First-principles data

According to CHGNet 0.3.0 (machine-learned potential), LaCo5 (Cccm) (-3.6% uniaxial strain along [010]) has an E_strain of 5.758 meV per atom and a uniaxial stress (+ tensile, − compressive) of -3.518 GPa.